According to r2SCAN on HSE06 geometries, a defect pair of Sn-site Ta and Sn-site Zn (TaSn–ZnSn) in tetragonal rutile SnO2 (charge 0, spin 1/2, about Cs symmetry, nucleus: Sn with 6 O at 2.03 to 2.09 Å, 4.82 Å from the atom with the most spin, mean of 2 alike) (remark: the isotropic part lacks core polarization) has an isotropic ¹¹⁹Sn hyperfine coupling a of 28.6 MHz and an axial ¹¹⁹Sn hyperfine coupling b (A∥ = a + 2b) of -0.72 MHz.